According to r2SCAN+rVV10, Ba5InSe6 (space group C2/m) has a m_e* of 8.10 m0.
At the r2SCAN+rVV10 level, Rb2TiP2 (space group Ibam) shows a m_e* of 2.20 m0.
At the r2SCAN+rVV10 level, ilmenite-type TlSbO3 shows a m_e* of 1.70 m0.
At the DFT-r2SCAN level, Cs3SrHg2F9 (space group P-3m1) shows a m_e* of 0.55 m0.
According to DFT-r2SCAN, CuMgP2O7 (space group P21/c) has a m_e* of 36.00 m0.
According to DFT-r2SCAN, Na2Li2TiS4 (space group I-42m) has a m_e* of 2.80 m0.
According to r2SCAN+rVV10, CsAuUS3 (space group Cmcm) has a m_e* of 2.90 m0.
According to DFT-r2SCAN, Fr3RbF4 (space group Cmmm) has a m_e* of 0.37 m0.
At the DFT-r2SCAN level, BaNb3O7N (space group Cm) shows a m_e* of 1.20 m0.
At the r2SCAN+rVV10 level, NdIBr2 (space group C2/m) shows a m_e* of 0.91 m0.
At the DFT-r2SCAN level, Pb4GdSb3O13 (space group R3m) shows a m_e* of 0.37 m0.
According to r2SCAN+U, Ba(VO)2(HSeO3)2(SeO3)2 (space group P21/c) has a m_e* of 7.50 m0.
At the r2SCAN+U level, Na3Cr(PO4)2 (space group C2/m) shows a m_e* of 24.00 m0.
According to DFT-r2SCAN, BaTeF6 (space group Fdd2) has a m_e* of 4.80 m0.
At the DFT-r2SCAN level, Y3MnS6 (space group Cmc21) shows a m_e* of 6.30 m0.
At the DFT-r2SCAN level, rorisite (CaClF) shows a m_e* of 0.67 m0.
At the r2SCAN+U level, NaLiMoCl6 (space group P-31c) shows a m_e* of 2.30 m0.
According to r2SCAN+rVV10, SrLaCuTeSe2 (space group Cmcm) has a m_e* of 0.73 m0.
At the r2SCAN+rVV10 level, C7H10F6O3 (space group P21) shows a m_e* of 1.50 m0.
At the r2SCAN+rVV10 level, Sn3(BF4)F5 (space group P21/c) shows a m_e* of 2.10 m0.
According to DFT-r2SCAN, Sn(PO4)F (space group Pnma) has a m_e* of 0.48 m0.
According to DFT-r2SCAN, EuY2F8 (space group Cm) has a m_e* of 0.95 m0.
At the DFT-r2SCAN level, RbLiPbF6 (space group P-31c) shows a m_e* of 1.30 m0.
According to r2SCAN+rVV10, SrAcGaS4 (space group P21/m) has a m_e* of 0.61 m0.